DFT results

According to r2SCAN, zircon-type ScVO4 in I41/amd has a Voigt–Reuss–Hill shear modulus of 51.96 GPa, an E_VRH of 141.0 GPa, an elastic stiffness constant C11 of 279.1 GPa, an elastic stiffness constant C12 of 83.71 GPa and an elastic stiffness constant C13 of 109.7 GPa.

At the PET-OMat-S (machine-learned potential) level, AlCoB (aluminum cobalt boride) in P4/nmm shows a Voigt–Reuss–Hill shear modulus of 117.2 GPa, an E_VRH of 289.4 GPa, an elastic stiffness constant C11 of 293.6 GPa, an elastic stiffness constant C12 of 102.6 GPa, an elastic stiffness constant C13 of 125.7 GPa and an elastic stiffness constant C33 of 353.4 GPa.

At the HSE06 level, In2B2P3As in P-4m2 shows a Voigt–Reuss–Hill shear modulus of 48.74 GPa, an E_VRH of 125.7 GPa, an elastic stiffness constant C11 of 177.5 GPa, an elastic stiffness constant C12 of 41.19 GPa, an elastic stiffness constant C13 of 65.91 GPa and an elastic stiffness constant C33 of 200.9 GPa.

According to EAM (force field), TaCu in P4/nmm (remark: doubtful: it relaxed to a cell whose proportions differ from the given one's by over 8%) has a Voigt–Reuss–Hill shear modulus of 30.30 GPa, an E_VRH of 83.36 GPa, an elastic stiffness constant C11 of 116.9 GPa, an elastic stiffness constant C12 of 111.1 GPa, an elastic stiffness constant C13 of 101.9 GPa and an elastic stiffness constant C33 of 145.8 GPa.

According to PET-OMAD-S (machine-learned potential), Hf2ZrC2N in I4mm has a Voigt–Reuss–Hill shear modulus of 163.7 GPa, an E_VRH of 398.2 GPa, an elastic stiffness constant C11 of 444.6 GPa, an elastic stiffness constant C12 of 171.4 GPa, an elastic stiffness constant C13 of 86.75 GPa and an elastic stiffness constant C33 of 528.5 GPa.

According to PET-MAD-S 1.6 (machine-learned potential), BaCaAg2Te2F2 in P4mm has a Voigt–Reuss–Hill shear modulus of 21.02 GPa, an E_VRH of 55.41 GPa, an elastic stiffness constant C11 of 91.32 GPa, an elastic stiffness constant C12 of 30.73 GPa, an elastic stiffness constant C13 of 39.56 GPa and an elastic stiffness constant C33 of 60.44 GPa.

At the PBEsol level, Cd2SnSiAs4 in I-4 shows a Voigt–Reuss–Hill shear modulus of 27.50 GPa, an E_VRH of 71.62 GPa, an elastic stiffness constant C11 of 86.67 GPa, an elastic stiffness constant C12 of 47.26 GPa, an elastic stiffness constant C13 of 48.97 GPa and an elastic stiffness constant C33 of 79.52 GPa.

At the SevenNet-0 (machine-learned potential) level, intermetallic Zr6Cr3Ir2Pd in Cmmm shows a Voigt–Reuss–Hill shear modulus of 51.41 GPa, an E_VRH of 142.4 GPa, a Poisson's ratio νH in the Hill approximation of 0.385, a longitudinal sound velocity vl (polycrystalline) of 5.394 km/s, a S-wave velocity of the polycrystalline material of 2.334 km/s and a Debye temperature (elastic) of 302.3 K.

According to MACE-MPA-0 (machine-learned potential), intermetallic Sr2Ag6Al3Ga in P-6m2 has a Voigt–Reuss–Hill shear modulus of 24.43 GPa, an E_VRH of 63.63 GPa, an ω_max(Γ) of the simulation cell of 259.1 cm^-1, an E_mix (ref. SrAg3Ga2 and SrAg3Al2, both P6/mmm) of -1.043 meV per atom, a Poisson's ratio νH in the Hill approximation of 0.302 and a longitudinal sound velocity vl (polycrystalline) of 3.708 km/s.

At the PET-OMat-S (machine-learned potential) level, intermetallic CaTiNbIr2 in I-4m2 shows a Voigt–Reuss–Hill shear modulus of 37.59 GPa, an E_VRH of 103.1 GPa, an elastic stiffness constant C11 of 174.9 GPa, an elastic stiffness constant C12 of 112.7 GPa, an elastic stiffness constant C13 of 111.7 GPa and an elastic stiffness constant C33 of 180.8 GPa.

According to PET-OMat-S (machine-learned potential), intermetallic CaLaZn4 in Imm2 has a Voigt–Reuss–Hill shear modulus of 23.07 GPa, an E_VRH of 59.62 GPa, a Poisson's ratio νH in the Hill approximation of 0.292, a longitudinal sound velocity vl (polycrystalline) of 3.772 km/s, a S-wave velocity of the polycrystalline material of 2.043 km/s and a Debye temperature (elastic) of 242.0 K.

According to PET-OMAD-S+D3(BJ) (machine-learned potential), La3ScS6 in P3m1 has a Voigt–Reuss–Hill shear modulus of 15.90 GPa, an E_VRH of 44.08 GPa, an elastic stiffness constant C11 of 90.82 GPa, an elastic stiffness constant C12 of 65.27 GPa, an elastic stiffness constant C13 of 56.43 GPa and an elastic stiffness constant C33 of 64.69 GPa.

At the PET-OMAD-S (machine-learned potential) level, Cu2HgSiSe4 in I-42m shows a Voigt–Reuss–Hill shear modulus of 22.94 GPa, an E_VRH of 61.76 GPa, an elastic stiffness constant C11 of 87.84 GPa, an elastic stiffness constant C12 of 59.80 GPa, an elastic stiffness constant C13 of 57.78 GPa and an elastic stiffness constant C33 of 77.59 GPa.

According to PET-OMat-S (machine-learned potential), CaZnSSe in P-4m2 has a Voigt–Reuss–Hill shear modulus of 8.50 GPa, an E_VRH of 24.01 GPa, an elastic stiffness constant C11 of 70.59 GPa, an elastic stiffness constant C12 of 23.51 GPa, an elastic stiffness constant C13 of 39.76 GPa and an elastic stiffness constant C33 of 67.36 GPa.

At the PET-OMat-S (machine-learned potential) level, intermetallic Nb2Pt3 in I4/mmm shows a Voigt–Reuss–Hill shear modulus of 99.58 GPa, an E_VRH of 258.9 GPa, an elastic stiffness constant C11 of 395.6 GPa, an elastic stiffness constant C12 of 79.71 GPa, an elastic stiffness constant C13 of 157.9 GPa and an elastic stiffness constant C33 of 361.7 GPa.

At the SevenNet-l3i5 (machine-learned potential) level, AgCuSi (silver copper silicide) in F-43m shows a Voigt–Reuss–Hill shear modulus of 26.53 GPa, an E_VRH of 73.28 GPa, an elastic stiffness constant C11 of 134.6 GPa, an elastic stiffness constant C12 of 86.51 GPa, an elastic stiffness constant C44 of 28.33 GPa and a Poisson's ratio νH in the Hill approximation of 0.381.

At the PET-MAD-S 1.6 (machine-learned potential) level, NbTi2AlB (niobium titanium aluminum boride) in P4/mmm shows a Voigt–Reuss–Hill shear modulus of 83.77 GPa, an E_VRH of 211.2 GPa, an elastic stiffness constant C11 of 297.3 GPa, an elastic stiffness constant C12 of 65.45 GPa, an elastic stiffness constant C13 of 62.88 GPa and an elastic stiffness constant C33 of 347.5 GPa.

According to r2SCAN, MgCd3Se4 (magnesium cadmium selenide) in Cm has a Voigt–Reuss–Hill shear modulus of 15.44 GPa, an E_VRH of 42.09 GPa, an ω_max(Γ) of the simulation cell of 279.9 cm^-1, an E_mix (ref. CdSe and MgSe, both P63mc) of 2.821 meV per atom, a Poisson's ratio νH in the Hill approximation of 0.363 and a longitudinal sound velocity vl (polycrystalline) of 3.800 km/s.

At the PET-OMAD-S (machine-learned potential) level, Y4InGa3Se2 in Pm shows a Voigt–Reuss–Hill shear modulus of 47.09 GPa, an E_VRH of 116.7 GPa, an ω_max(Γ) of the simulation cell of 256.8 cm^-1, an E_mix (ref. Y2Ga2Se and Y2In2Se, both R-3m) of 11.28 meV per atom, a Poisson's ratio νH in the Hill approximation of 0.239 and a longitudinal sound velocity vl (polycrystalline) of 4.692 km/s.

At the PET-OMat-S (machine-learned potential) level, CaYC4 (calcium yttrium carbide) in Cmmm shows a Voigt–Reuss–Hill shear modulus of 36.57 GPa, an E_VRH of 95.80 GPa, a Poisson's ratio νH in the Hill approximation of 0.310, a longitudinal sound velocity vl (polycrystalline) of 6.305 km/s, a S-wave velocity of the polycrystalline material of 3.310 km/s and a Debye temperature (elastic) of 450.1 K.

According to MACE-MPA-0 (machine-learned potential), Y3RuNi2 in P4/mmm has a Voigt–Reuss–Hill shear modulus of 37.41 GPa, an E_VRH of 98.15 GPa, an elastic stiffness constant C11 of 157.7 GPa, an elastic stiffness constant C12 of 50.73 GPa, an elastic stiffness constant C13 of 53.44 GPa and an elastic stiffness constant C33 of 151.8 GPa.

At the rVV10 level, CoBiS4 (cobalt bismuth sulfide) in C2/m shows a Voigt–Reuss–Hill shear modulus of 20.29 GPa, an E_VRH of 53.43 GPa and a Poisson's ratio νH in the Hill approximation of 0.317.

At the PET-OMat-S (machine-learned potential) level, Nb2WTaC4 (niobium tungsten tantalum carbide) in Cm shows a Voigt–Reuss–Hill shear modulus of 144.8 GPa, an E_VRH of 373.6 GPa, a Poisson's ratio νH in the Hill approximation of 0.290, a longitudinal sound velocity vl (polycrystalline) of 6.698 km/s, a S-wave velocity of the polycrystalline material of 3.645 km/s and a Debye temperature (elastic) of 537.9 K.

At the PET-OMat-S (machine-learned potential) level, AgCuPbSiTe4 in I-4 shows a Voigt–Reuss–Hill shear modulus of 4.79 GPa, an E_VRH of 13.78 GPa, an elastic stiffness constant C11 of 58.16 GPa, an elastic stiffness constant C12 of 42.33 GPa, an elastic stiffness constant C13 of 33.45 GPa and an elastic stiffness constant C33 of 32.42 GPa.

At the PET-OMAD-S (machine-learned potential) level, CsNa2YCl6 (cesium sodium yttrium chloride) in R3 shows a Voigt–Reuss–Hill shear modulus of 6.82 GPa, an E_VRH of 17.86 GPa, an elastic stiffness constant C11 of 23.64 GPa, an elastic stiffness constant C12 of 12.03 GPa, an elastic stiffness constant C13 of 10.09 GPa and an elastic stiffness constant C33 of 29.02 GPa.

At the PET-OMat-S (machine-learned potential) level, CuIn4 in Pm-3m shows a Voigt–Reuss–Hill shear modulus of 6.39 GPa, an E_VRH of 18.11 GPa, an elastic stiffness constant C11 of 60.94 GPa, an elastic stiffness constant C12 of 23.85 GPa, an elastic stiffness constant C44 of 2.52 GPa and a Poisson's ratio νH in the Hill approximation of 0.417.

At the r2SCAN level, In4As3Bi in Amm2 shows a Voigt–Reuss–Hill shear modulus of 24.36 GPa, an E_VRH of 62.90 GPa, a Poisson's ratio νH in the Hill approximation of 0.291, a longitudinal sound velocity vl (polycrystalline) of 3.708 km/s, a S-wave velocity of the polycrystalline material of 2.014 km/s and a Debye temperature (elastic) of 213.3 K.

At the SevenNet-l3i5 (machine-learned potential) level, CuZn2BS4 in I-4 shows a Voigt–Reuss–Hill shear modulus of 33.58 GPa, an E_VRH of 88.00 GPa, an elastic stiffness constant C11 of 105.7 GPa, an elastic stiffness constant C12 of 62.65 GPa, an elastic stiffness constant C13 of 62.92 GPa and an elastic stiffness constant C33 of 107.2 GPa.

According to PET-MAD-S 1.6 (machine-learned potential), intermetallic NbTa3 in P42/mmc has a Voigt–Reuss–Hill shear modulus of 70.88 GPa, an E_VRH of 184.5 GPa, an elastic stiffness constant C11 of 261.4 GPa, an elastic stiffness constant C12 of 77.40 GPa, an elastic stiffness constant C13 of 110.0 GPa and an elastic stiffness constant C33 of 284.2 GPa.

At the GFN1-xTB (tight binding) level, Ga2AlBAs4 in I-42m shows a Voigt–Reuss–Hill shear modulus of 38.79 GPa, an E_VRH of 99.23 GPa, an elastic stiffness constant C11 of 113.0 GPa, an elastic stiffness constant C12 of 54.73 GPa, an elastic stiffness constant C13 of 57.66 GPa and an elastic stiffness constant C33 of 107.7 GPa.

According to PET-OMat-S (machine-learned potential), ZnSiO3 in C2/m has a Voigt–Reuss–Hill shear modulus of 62.65 GPa, an E_VRH of 166.9 GPa, a Poisson's ratio νH in the Hill approximation of 0.332, a longitudinal sound velocity vl (polycrystalline) of 7.221 km/s, a S-wave velocity of the polycrystalline material of 3.620 km/s and a Debye temperature (elastic) of 564.4 K.

At the MACE-MPA-0 (machine-learned potential) level, Sr2TlInCl6 (strontium thallium indium chloride) in R3 shows a Voigt–Reuss–Hill shear modulus of 6.59 GPa, an E_VRH of 17.65 GPa, an elastic stiffness constant C11 of 27.91 GPa, an elastic stiffness constant C12 of 16.96 GPa, an elastic stiffness constant C13 of 14.00 GPa and an elastic stiffness constant C33 of 21.96 GPa.